Ru at the Σ27 (115)[1-10] symmetric tilt grain boundary in fcc Cu, substituting on the most compressed Cu site, one solute atom per 1.00 nm²; r2SCAN (remark: this method missed its lab check); segregation energy ΔE_seg from a bulk Cu substitutional site (negative if bound) 0.18 eV